Calculated properties

MgZr3Zn2NiAl2 (Amm2) by AM05 => near-Fermi-level density of states (DOS, window half-width ≈ 0.2 eV) 0.355 states/eV per atom
BaAu<sub>3</sub>Ga (I4mm, tetragonal) by TM => near-Fermi-level density of states (DOS, window half-width ≈ 0.2 eV) 0.481 states/eV per atom